Calculations on the hydrogen-silicon pair (Hᵢ–Si_Ga) in cubic gallium monoarsenide (charge 0, atom: As with 1 Si at 2.39 Å and 3 Ga at 2.46 to 2.47 Å, 2.4 Å from the defect) with PBEsol ΔSCF on r2SCAN geometries (remark: such values missed their lab check; one k-point can split like atoms by about 0.3 eV) yield a binding-energy shift of the As 3d photoemission peak from its position in the defect-free material of 0.13 eV.
Calculations on an As atom (bonded to 1 As at 2.55 Å, 1 Ga at 2.59 Å and 1 In at 2.76 Å; 0.0 Å from the defect's centre; 0.9 Å into the In0.5Ga0.5As from the interface) at an As dangling bond (backed by one Al, one Ga and one In) (charge +1; 0.9 Å into the In0.5Ga0.5As from the interface) in a stack of Al₂O₃ on arsenic-terminated (001) In₀.₅Ga₀.₅As with HSE06 ΔSCF (remark: atoms' shifts narrowly missed their lab check; one small model of the interface; the alloy is an ordered stand-in; atoms move off their sites; the defect has rebonded away from its first site) yield an As 3d binding energy shift referenced to the average in the interior of defect-free In₀.₅Ga₀.₅As of 0.88 eV.
Calculations on the hydrogen-vacancy pair (Hᵢ–V_Ga) in CuAu-type In₀.₅Ga₀.₅As (In and Ga in alternate (001) planes (the real alloy is mostly random), charge -2, atom: As with 1 H at 1.51 Å, 1 Ga at 2.46 Å and 2 In at 2.62 Å, 1.5 Å from the defect) with HSE06 ΔSCF on r2SCAN geometries (remark: such values missed their lab check; one k-point can split like atoms by about 0.3 eV) yield a binding-energy shift of the As 3d photoemission peak from its position in the defect-free material of -0.06 eV.
With HSE06 ΔSCF on r2SCAN geometries, we obtain for the arsenic-arsenic pair (As_Ge–As_Ge) in diamond-cubic germanium (at the measured lattice, charge 0, atom: As with 3 Ge at 2.42 Å, part of the defect) (remark: such values missed their lab check; one k-point can split like atoms by about 0.3 eV) an As 3d BE shift referenced to the arsenic-on-germanium defect with charge +1 of -1.26 eV.
With HSE06 ΔSCF on r2SCAN geometries, we obtain for As on Si's site next to Mg on Si's site in alpha-quartz SiO2 (space group P3221) (charge -1, atom: As with 4 O at 1.62 to 1.71 Å, part of the defect) (remark: such values missed their lab check) an As 3d BE shift referenced to the arsenic-on-silicon defect with charge +1 of -2.43 eV.
With PBEsol ΔSCF on r2SCAN geometries, we obtain for substitutional silicon on the arsenic site in c-boron monoarsenide (charge -1, atom: As with 4 B at 2.07 Å, 3.4 Å from the defect) (remark: such values missed their lab check) a binding-energy shift of the As 3d photoemission peak from its position in the defect-free material of -0.45 eV.
Calculations on the hydrogen-arsenic pair (Hᵢ–As_C) in cubic diamond (carbon) (charge 0, atom: As with 1 H at 1.44 Å and 4 C at 1.79 to 1.84 Å, part of the defect) with r2SCAN ΔSCF (remark: such values missed their lab check) yield an As 3d BE shift referenced to the arsenic-on-carbon defect with charge +1 of -2.63 eV, an initial-state component of the As 3d XPS chemical shift, referenced to arsenic substituting for carbon in the +1 charge state of -2.35 eV and an As 3d XPS shift due to final-state effects (referenced to arsenic substituting for carbon in the +1 charge state) of -0.28 eV.
Calculations on As on Si's site next to Sb on Si's site in diamond cubic Si (space group Fd-3m) (charge 0, atom: As with 3 Si at 2.35 to 2.36 Å, part of the defect) with HSE06 ΔSCF on r2SCAN geometries (remark: such values missed their lab check; one k-point can split like atoms by about 0.3 eV) yield an As 3d BE shift referenced to the arsenic-on-silicon defect with charge +1 of -1.47 eV.